Calculated properties

- MoRe3 (Pmm2): GGA-PBE calculated band gap 0.00 eV
- CdTiPAs (R3m), +2% biaxial strain in the (0001) plane: GW (G₀W₀@PBE) calculated smallest direct gap 1.718 eV
- NiPt (R-3m), on the lattice of IrPt: LDA magnetic moment 0.48 μB/atom [experimental value: unstrained NiPt (disordered, Fm-3m): saturation moment per atom 0.25 μB (disordered, vibrating sample magnetometer)]
- Sn3SeTe2 (C2/m), +1.6% uniaxial strain along [010]: GGA-PBEsol energy relative to the unstrained cell 1.228 meV/atom, uniaxial stress, positive in tension 0.839 GPa
- InGa2N3 (Cm), -1% biaxial strain in the (100) plane: GFN1-xTB (tight binding) volume 14.0 Å³/atom
- GaAl7As8 (C2/m), -1.5% uniaxial strain along [100]: WC calculated band gap 0.00 eV
- Be2Zn3S3Se2 (R3m), -2.25% biaxial strain in the (0001) plane: AM05 volume 17.8 Å³/atom
- MgPb3 (Pm-3m): MACE-MPA-0 (machine-learned potential) lowest optical phonon at the zone centre (negative if imaginary) 42.25 cm⁻¹